Calculated properties

Crystal & System & Theory & ∠C–F–Ga [degrees] \\
\hline
4H-silicon carbide & gallium-fluorine pair (Ga$_{Si}$–F$_{i}$), 4H polytype, charge 0, Cs symmetry, atom: the defect's F, with 1 C and 1 Ga as neighbours & r²SCAN & 136 \\